{"compound": "reaction Ru(CH2CHCHCH2)(PhEt)* → Ru(CH2CHCHCH)(PhEt)* + H* on Ru(0001) precovered with 1.3 PhEt per nm²", "system": "1.59 nm² cell, PhEt: ethylbenzene", "method": "harmonic transition-state theory on RPBE//rev-vdW-DF2", "remark": "may be too fast, as any rise to the separated fragments isn't counted; the reactant is unbound in this method, so this means little", "log10 k_fwd (s⁻¹) at 200 °C": 7.5, "log10 k_fwd (s⁻¹) at 300 °C": 8.4, "log10 k_fwd (s⁻¹) at 400 °C": 9.0}
{"compound": "MoO(NH)* dissociation to Mo(NH)* and O* on the Mo/N termination of β-Mo2N(001)", "method": "harmonic transition-state theory on optB88-vdW//rev-vdW-DF2", "remark": "the same calculation in rev-vdW-DF2 missed its lab check on barriers; the saddle has no imaginary mode on a rigid slab", "log10 k_fwd (s⁻¹) at 200 °C": -8.6, "log10 k_fwd (s⁻¹) at 300 °C": -4.8, "log10 k_fwd (s⁻¹) at 400 °C": -2.1}
{"compound": "the reaction Al(N(CH3)2)3I* → Al(N(CH3)2)2I* + N(CH3)2* on Al/Sc-terminated Al3Sc(111)", "method": "harmonic transition-state theory on rev-vdW-DF2", "remark": "this method missed its lab check on barriers", "log10 k_fwd (s⁻¹) at 200 °C": 7.6, "log10 k_fwd (s⁻¹) at 300 °C": 8.6, "log10 k_fwd (s⁻¹) at 400 °C": 9.4, "log10 of the reverse rate constant in s⁻¹ at 300 °C, per site at unit coverages": 5.6}
{"compound": "reaction Rh(MeCp)(chd)* + O* → Rh(chd)* + cyclo[C(CH3)(O)CHCHCHCH]* on Rh(111)", "system": "chd: 1,3-cyclohexadiene", "method": "harmonic transition-state theory on RPBE//rev-vdW-DF2", "remark": "the path may rise further; only an estimate, as no saddle converged", "log₁₀(k1/s⁻¹), forward step, per site with θ = 1 for each adsorbed reactant, T = 200 °C": 7.3, "log₁₀(k1/s⁻¹), forward step, per site with θ = 1 for each adsorbed reactant, T = 300 °C": 8.1, "log₁₀(k1/s⁻¹), forward step, per site with θ = 1 for each adsorbed reactant, T = 400 °C": 8.7, "log10 of the reverse rate constant in s⁻¹ at 300 °C, per site at unit coverages": 1.9}
{"compound": "Ta(NH2)(HF)F2* → Ta(NH2)F2* + HF* on TaN(10-11) (ε phase, N-term.)", "method": "harmonic transition-state theory on r2SCAN+rVV10//rev-vdW-DF2", "remark": "the same calculation in rev-vdW-DF2 missed its lab check on barriers; a reactant or product has no intact minimum", "log10 k_fwd (s⁻¹) at 200 °C": 11.2, "log10 k_fwd (s⁻¹) at 300 °C": 11.6, "log10 k_fwd (s⁻¹) at 400 °C": 11.9}
{"compound": "the reaction NbH3Cp2* + H* → NbH3(Cp)* + CpH* on Si-terminated NbSi2(10-12)", "method": "harmonic transition-state theory on rev-vdW-DF2", "remark": "this method missed its lab check on barriers; the saddle is only one stage's, and another may be higher; the barrier may be far too high, as the path may not begin at the reactant's lowest pose; DFT didn't follow the whole path", "log₁₀(k1/s⁻¹), forward step, per site with θ = 1 for each adsorbed reactant, T = 200 °C": -2.2, "log₁₀(k1/s⁻¹), forward step, per site with θ = 1 for each adsorbed reactant, T = 300 °C": 0.2, "log₁₀(k1/s⁻¹), forward step, per site with θ = 1 for each adsorbed reactant, T = 400 °C": 2.0}
{"compound": "the reaction C2H6* → C2H5* + H* on Al/Ni-terminated NiAl(110)", "method": "harmonic transition-state theory on rev-vdW-DF2", "remark": "this method missed its lab check on barriers", "log10 k_fwd (s⁻¹) at 200 °C": -1.1, "log10 k_fwd (s⁻¹) at 300 °C": 1.1, "log10 k_fwd (s⁻¹) at 400 °C": 2.6, "log10 of the reverse rate constant in s⁻¹ at 300 °C, per site at unit coverages": 7.3, "base-10 logarithm of the reactive sticking coefficient at 300 °C": -11.2}
{"compound": "the reaction CH2CCH* → CH2C* + CH* on Cu(111)", "method": "harmonic transition-state theory on rev-vdW-DF2", "remark": "this method missed its lab check on barriers", "log10 k_fwd (s⁻¹) at 200 °C": -4.6, "log10 k_fwd (s⁻¹) at 300 °C": -1.7, "log10 k_fwd (s⁻¹) at 400 °C": 0.4, "log10 of the reverse rate constant in s⁻¹ at 300 °C, per site at unit coverages": 9.6}
{"compound": "the reaction MoO2Br2* + SiCl3* → MoO2Br* + SiBrCl3* on Si-terminated tetragonal MoSi2(112)", "method": "harmonic transition-state theory on rev-vdW-DF2", "remark": "this method missed its lab check on barriers; further bonds break past the saddle", "log₁₀(k1/s⁻¹), forward step, per site with θ = 1 for each adsorbed reactant, T = 200 °C": 3.9, "log₁₀(k1/s⁻¹), forward step, per site with θ = 1 for each adsorbed reactant, T = 300 °C": 5.4, "log₁₀(k1/s⁻¹), forward step, per site with θ = 1 for each adsorbed reactant, T = 400 °C": 6.5}
{"compound": "the reaction Al(CH3)Br2* → Al(CH3)Br* + Br* on Al-terminated Al3Ti(110)", "method": "harmonic transition-state theory on optB88-vdW//rev-vdW-DF2", "remark": "the same calculation in rev-vdW-DF2 missed its lab check on barriers", "log10 k_fwd (s⁻¹) at 200 °C": 11.1, "log10 k_fwd (s⁻¹) at 300 °C": 11.4, "log10 k_fwd (s⁻¹) at 400 °C": 11.6, "log10 of the reverse rate constant in s⁻¹ at 300 °C, per site at unit coverages": 12.3, "base-10 logarithm of the reactive sticking coefficient at 300 °C": 0.0}
{"compound": "the reaction Al(C2H5)3Br* → Al(C2H5)2Br* + C2H5* on Al-terminated γ-TiAl(110)", "method": "harmonic transition-state theory on RPBE//rev-vdW-DF2", "remark": "only an estimate, as no saddle converged; further bonds break past the saddle", "log10 k_fwd (s⁻¹) at 200 °C": 8.2, "log10 k_fwd (s⁻¹) at 300 °C": 9.0, "log10 k_fwd (s⁻¹) at 400 °C": 9.6, "log10 of the reverse rate constant in s⁻¹ at 300 °C, per site at unit coverages": 6.7}
{"compound": "CHCO(ads) → CHC(ads) + O(ads) on the Ir(111) surface", "method": "harmonic transition-state theory on r2SCAN+rVV10//rev-vdW-DF2", "remark": "the same calculation in rev-vdW-DF2 missed its lab check on barriers", "log10 k_fwd (s⁻¹) at 200 °C": -7.9, "log10 k_fwd (s⁻¹) at 300 °C": -4.3, "log10 k_fwd (s⁻¹) at 400 °C": -1.8, "log10 of the reverse rate constant in s⁻¹ at 300 °C, per site at unit coverages": -0.1}
{"compound": "dissociation of SiI2N(C(CH3)(NCH3))(CH3)* into Me-amd* and SiI2* on Ru/Si-terminated RuSi(110) (CsCl structure)", "system": "Me-amd: N,N'-dimethylacetamidinate", "method": "harmonic transition-state theory on rev-vdW-DF2", "remark": "this method missed its lab check on barriers; further bonds break past the saddle", "log10 k_fwd (s⁻¹) at 200 °C": 7.8, "log10 k_fwd (s⁻¹) at 300 °C": 8.6, "log10 k_fwd (s⁻¹) at 400 °C": 9.2, "log10 of the reverse rate constant in s⁻¹ at 300 °C, per site at unit coverages": 10.2}
{"compound": "reaction chain-C6* → CCCC* + C2* on Al-terminated θ-CuAl2(001)", "system": "chain-C6: a chain of bare carbon atoms", "method": "harmonic transition-state theory on r2SCAN+rVV10//rev-vdW-DF2", "remark": "the same calculation in rev-vdW-DF2 missed its lab check on barriers; the surface itself rearranges", "log10 k_fwd (s⁻¹) at 200 °C": -2.4, "log10 k_fwd (s⁻¹) at 300 °C": 0.3, "log10 k_fwd (s⁻¹) at 400 °C": 2.1, "log10 of the reverse rate constant in s⁻¹ at 300 °C, per site at unit coverages": 3.1}
{"compound": "reaction ScCpCl* → ScCl* + (Cp)* on Sc/Si-terminated ScSi(010) (axes c < a < b)", "method": "harmonic transition-state theory on optB88-vdW//rev-vdW-DF2", "remark": "the same calculation in rev-vdW-DF2 missed its lab check on barriers; the program warned about an electronic state; a much lower path may exist", "log10 k_fwd (s⁻¹) at 200 °C": -2.1, "log10 k_fwd (s⁻¹) at 300 °C": 0.6, "log10 k_fwd (s⁻¹) at 400 °C": 2.6, "log10 of the reverse rate constant in s⁻¹ at 300 °C, per site at unit coverages": 8.7}
{"compound": "WOI(ads) → WO(ads) + I(ads) on the W(110) surface", "method": "harmonic transition-state theory on RPBE//rev-vdW-DF2", "log10 k_fwd (s⁻¹) at 200 °C": 8.7, "log10 k_fwd (s⁻¹) at 300 °C": 9.4, "log10 k_fwd (s⁻¹) at 400 °C": 9.8, "log10 of the reverse rate constant in s⁻¹ at 300 °C, per site at unit coverages": 12.6}
{"compound": "reaction Ru(tmm)(CO)3* → Ru(tmm)(CO)2* + CO* on Al-terminated RuAl(100)", "system": "tmm: trimethylenemethane", "method": "harmonic transition-state theory on rev-vdW-DF2", "remark": "this method missed its lab check on barriers; DFT didn't follow the whole path", "log10 k_fwd (s⁻¹) at 200 °C": 8.5, "log10 k_fwd (s⁻¹) at 300 °C": 9.1, "log10 k_fwd (s⁻¹) at 400 °C": 9.5, "base-10 logarithm of the reactive sticking coefficient at 300 °C": 0.0}
{"compound": "BO* + * → B* + O* on Mo(321), with * a surface site", "method": "harmonic transition-state theory on optB88-vdW//rev-vdW-DF2", "remark": "the same calculation in rev-vdW-DF2 missed its lab check on barriers", "log10 k_fwd (s⁻¹) at 200 °C": 3.3, "log10 k_fwd (s⁻¹) at 300 °C": 5.0, "log10 k_fwd (s⁻¹) at 400 °C": 6.1, "log10 of the reverse rate constant in s⁻¹ at 300 °C, per site at unit coverages": 5.9}
{"compound": "reaction Ni(Me-amd)* + H* → Ni* + HMe-amd* on Si-terminated NiSi2(111)", "system": "HMe-amd: N,N'-dimethylacetamidine, Me-amd: N,N'-dimethylacetamidinate", "method": "harmonic transition-state theory on optB88-vdW//rev-vdW-DF2", "remark": "the same calculation in rev-vdW-DF2 missed its lab check on barriers", "log₁₀(k1/s⁻¹), forward step, per site with θ = 1 for each adsorbed reactant, T = 200 °C": -3.6, "log₁₀(k1/s⁻¹), forward step, per site with θ = 1 for each adsorbed reactant, T = 300 °C": -0.7, "log₁₀(k1/s⁻¹), forward step, per site with θ = 1 for each adsorbed reactant, T = 400 °C": 1.4, "log10 of the reverse rate constant in s⁻¹ at 300 °C, per site at unit coverages": 6.9}
{"compound": "the reaction IrCl(CO)3* → Ir(CO)3* + Cl* on Si-terminated IrSi(011) (axes b < a < c)", "method": "harmonic transition-state theory on r2SCAN+rVV10//rev-vdW-DF2", "remark": "the same calculation in rev-vdW-DF2 missed its lab check on barriers; it probably has a faster way to split", "log10 k_fwd (s⁻¹) at 200 °C": 8.6, "log10 k_fwd (s⁻¹) at 300 °C": 9.1, "log10 k_fwd (s⁻¹) at 400 °C": 9.4, "log10 of the reverse rate constant in s⁻¹ at 300 °C, per site at unit coverages": 0.9, "base-10 logarithm of the reactive sticking coefficient at 300 °C": 0.0}
{"compound": "Al(N(CH3)2)3(ad) + IrF6(ad) → Al(N(CH3)2)3F(ad) + IrF5(ad) on IrAl(110) (Al/Ir-terminated)", "method": "harmonic transition-state theory on r2SCAN+rVV10//rev-vdW-DF2", "remark": "the same calculation in rev-vdW-DF2 missed its lab check on barriers; the surface itself rearranges; only an estimate, as no saddle converged", "log₁₀(k1/s⁻¹), forward step, per site with θ = 1 for each adsorbed reactant, T = 200 °C": 13.0, "log₁₀(k1/s⁻¹), forward step, per site with θ = 1 for each adsorbed reactant, T = 300 °C": 13.1, "log₁₀(k1/s⁻¹), forward step, per site with θ = 1 for each adsorbed reactant, T = 400 °C": 13.1}
{"compound": "reaction Ti(N(CH3)2)* → Ti(CH3NCH2)* + H* on Si/Ti-terminated Ti5Si3(0001)", "method": "harmonic transition-state theory on optB88-vdW//rev-vdW-DF2", "remark": "the same calculation in rev-vdW-DF2 missed its lab check on barriers; the program warned about an electronic state", "log10 k_fwd (s⁻¹) at 200 °C": 13.0, "log10 k_fwd (s⁻¹) at 300 °C": 13.1, "log10 k_fwd (s⁻¹) at 400 °C": 13.1, "log10 of the reverse rate constant in s⁻¹ at 300 °C, per site at unit coverages": -1.1}
{"compound": "CH3CH* dissociation into CH3* and CH* on Ni(111)", "method": "harmonic transition-state theory on rev-vdW-DF2", "remark": "this method missed its lab check on barriers", "log10 k_fwd (s⁻¹) at 200 °C": 3.0, "log10 k_fwd (s⁻¹) at 300 °C": 4.8, "log10 k_fwd (s⁻¹) at 400 °C": 6.0, "log10 of the reverse rate constant in s⁻¹ at 300 °C, per site at unit coverages": 3.8}
{"compound": "MeCp–SiH2 bond cleavage in adsorbed cyclo[C(CH3)(SiH2)CHCHCHCH] on Si-terminated PtSi(011) (both fragments adsorbed, axes b < a < c)", "method": "harmonic transition-state theory on rev-vdW-DF2", "remark": "this method missed its lab check on barriers", "log10 k_fwd (s⁻¹) at 200 °C": 2.8, "log10 k_fwd (s⁻¹) at 300 °C": 4.7, "log10 k_fwd (s⁻¹) at 400 °C": 6.1, "log10 of the reverse rate constant in s⁻¹ at 300 °C, per site at unit coverages": 6.4}
{"compound": "SiFI3* ⟶ SiFI2* + I* at the Si-terminated (011) facet of RhSi (MnP structure type, lattice constants b < a < c)", "method": "harmonic transition-state theory on r2SCAN+rVV10//rev-vdW-DF2", "remark": "the same calculation in rev-vdW-DF2 missed its lab check on barriers; no saddle, as the path falls straight to the products", "log10 k_fwd (s⁻¹) at 200 °C": 12.5, "log10 k_fwd (s⁻¹) at 300 °C": 12.5, "log10 k_fwd (s⁻¹) at 400 °C": 12.6, "log10 of the reverse rate constant in s⁻¹ at 300 °C, per site at unit coverages": -2.4, "base-10 logarithm of the reactive sticking coefficient at 300 °C": 0.0}
{"compound": "the reaction SiH2Br2* → SiHBr2* + H* on Si-terminated Mo3Si(110)", "method": "harmonic transition-state theory on rev-vdW-DF2", "remark": "this method missed its lab check on barriers; it probably has a faster way to split", "log10 k_fwd (s⁻¹) at 200 °C": 12.2, "log10 k_fwd (s⁻¹) at 300 °C": 12.4, "log10 k_fwd (s⁻¹) at 400 °C": 12.6, "log10 of the reverse rate constant in s⁻¹ at 300 °C, per site at unit coverages": 13.0, "base-10 logarithm of the reactive sticking coefficient at 300 °C": 0.0}
{"compound": "elementary step SiCl2N(CH3)2* → N(CH3)2* + SiCl2* on NiSi(111) with mixed Ni/Si termination", "method": "harmonic transition-state theory on rev-vdW-DF2", "remark": "this method missed its lab check on barriers", "log10 k_fwd (s⁻¹) at 200 °C": 6.3, "log10 k_fwd (s⁻¹) at 300 °C": 7.6, "log10 k_fwd (s⁻¹) at 400 °C": 8.6, "log10 of the reverse rate constant in s⁻¹ at 300 °C, per site at unit coverages": 6.0}
{"compound": "reaction Ti(Cp)* → Ti* + (Cp)* on Si/Ti-terminated C54-TiSi2(131) (axes a < b < c)", "method": "harmonic transition-state theory on rev-vdW-DF2", "remark": "this method missed its lab check on barriers; a much lower path may exist", "log10 k_fwd (s⁻¹) at 200 °C": -4.8, "log10 k_fwd (s⁻¹) at 300 °C": -1.7, "log10 k_fwd (s⁻¹) at 400 °C": 0.5, "log10 of the reverse rate constant in s⁻¹ at 300 °C, per site at unit coverages": 4.4}
{"compound": "CH2CNHCH2(a) → CH2CNHCH(a) + H(a) on CoSi(100)-Co/Si", "method": "harmonic transition-state theory on optB88-vdW//rev-vdW-DF2", "remark": "the same calculation in rev-vdW-DF2 missed its lab check on barriers", "log10 k_fwd (s⁻¹) at 200 °C": 9.1, "log10 k_fwd (s⁻¹) at 300 °C": 9.8, "log10 k_fwd (s⁻¹) at 400 °C": 10.3, "log10 of the reverse rate constant in s⁻¹ at 300 °C, per site at unit coverages": 9.7}